Formula	Symmetry	System	Functional	Remark	Result
EuHfS3	Pnma	(001) surface, 12.9 Å film	PET-OMat-S (machine-learned potential)	-	surface formation energy 0.59 J m-2
BaWN3	C2/m	(010) surface, 7.7 Å film	DFT-HSE06	-	surface formation energy 0.66 J m-2
fluorite-type PtAl2	Fm-3m	Li substituting for Pt, 1 in 16	DFT-HSE06	doubtful	ΔE_sub 3.63 eV
Ni₂CuMn₅Ca₄As₈	Fmm2	-	DFT-PBEsol	-	net spin moment 0.76 μ_B/atom
Sc-Co-Zn-Ga compound Sc₄CoZnGa₂	R3̄m	-	DFT (LDA)	-	average DOS within approximately ±0.4 eV of the Fermi level 0.662 states/eV per atom; spin polarization ratio near the Fermi energy 1.13 %; maximum atom-resolved spin moment 0.484 μB
TiCrAlC (titanium chromium aluminum carbide)	P6̄m2	(112̄0) surface, 5.8 Å thick film	DFT-PBEsol	-	surface formation energy 2.71 J m-2
Mo-Pt compound MoPt₅	P6̄2m	(101̄0) surface, 8.3 Å thick film	DFT-HSE06	-	average DOS within approximately ±0.2 eV of the Fermi level 0.791 states/eV per atom
Mn-Fe-Al compound MnFe₄Al₃	P4/mmm	substitutional cadmium on the aluminum site (8-fold site), 1/12 substitution	PBEsol+DMFT	-	largest screened d-shell local moment in the paramagnetic phase 1.579 μB; largest instantaneous d-shell magnetic moment 2.436 μB
Ru-Ir compound RuIr	P6̄m2	-	DFT-HSE06	-	average DOS within approximately ±0.2 eV of the Fermi level 0.699 states/eV per atom
CdGeBr₄	C2/m	isolated sheet, 2-layer slab	N12	-	ionization potential 6.28 eV
SnGe11	R3	neutral Ge-on-Sn antisite, 48-atom cell, Sn-rich	DFT-r2SCAN	-	E_f -0.20 eV
SrMg₂O₃ (strontium magnesium oxide)	Immm	-	SevenNet-l3i5 (machine-learned potential)	-	volume per atom 12.6 Å³ per atom